DFT results

MgHfZrIn₃ (space group I4/mmm, no. 139) / DFT-PBEsol (remark: doubtful: the cell and its end members may not have kept one structure) / mixing energy relative to MgHf₂In₃ and MgZr₂In₃ in the P4/mmm structure: -0.131 meV atom⁻¹